Computed values

formula; space group; functional; remark; formation energy [eV/atom]
CaLa2MnO6; R-3; DFT (r2SCAN); -; -3.18
CoFe3N4; P-43m; DFT (PBEsol); doubtful: two programs disagree under PBEsol; -0.18
Al4VCr3; P4/mmm; DFT (r2SCAN); -; -0.14
TiNbSb; P4/nmm; vdW-DF-cx; -; -0.30
RuGe2; P4/mmm; DFT (PBEsol); -; -0.23
Al2O; I41/amd; DFT (PBEsol); -; -1.16
Mn2B2Al MAB phase; -; DFT (PBEsol); -; -0.53
Sb5Te2; I4/mmm; OFR2; doubtful: it includes the strain energy of another functional's geometry; 0.21
Sc2O; P-3m1; r2SCAN+rVV10; doubtful: it includes the strain energy of another functional's geometry; -2.17
AlPd3; P63/mmc; r2SCAN+rVV10; -; -0.61
AlRh4Ti5; P4/mmm; DFT (LDA); -; -0.66
Cu6CaGe2; P4/mmm; DFT (r2SCAN); -; -0.18
In5Au3Co3Pd; P3m1; hybrid DFT (HSE06); -; -0.10
NiCo2SiO4; Fmm2; DFT (PBEsol); doubtful: it relaxed to a cell whose proportions differ from the given one's by over 8%; -1.16
ZnRhSr2; Amm2; DFT (r2SCAN); -; -0.33
MnFe3Co3Ni; P4mm; DFT (r2SCAN); doubtful: it includes the strain energy of another functional's geometry; -0.20
Cd2Mn; P4/mmm; DFT (PBEsol); not the ground state; 0.34
Ga4Pt6CaSr; P6/mmm; DFT (PBEsol); -; -0.87
Mo2SSe3; Pmn21; rev-vdW-DF2; -; -0.66
PtHf3S6Se2; C2/m; SevenNet-l3i5 (machine-learned potential); doubtful: it includes the strain energy of another functional's geometry; -1.17
Ag3Pt4Rh; P3m1; MACE-MPA-0 (machine-learned potential); -; 0.07
SnAlTi6C2; Fm-3m; DFT (PBEsol); -; -0.67
AlPd2; P63/mmc; DFT (LDA); doubtful: it includes the strain energy of another functional's geometry; -0.79
ZnCrO2; R-3m; DFT (PBEsol); -; -1.46